DFT results

Within r2SCAN, CoSi2 [Fm-3m] (fluorite-type structure, in shear on (111) along [-1-12], other stresses relaxed) (remark: not checked against measurements; approximate; only a few wavevectors were tested) is found to have a true stress at the first instability (by a soft phonon) of 5.18 GPa and an engineering shear strain at the first instability of 10.6 %. Rh [Fm-3m] (under a constant hydrostatic pressure of 4 GPa, in tension along [100], other stresses relaxed, stress and strain counted from the hydrostatic state) was studied in r2SCAN (remark: not checked against measurements; run without spin, though a magnetic state lies lower at the highest stress; approximate; only a few wavevectors were tested), where its true stress at the first instability (by a soft phonon) equals 29.9 GPa and its engineering tensile strain at the first instability equals 11.1 %.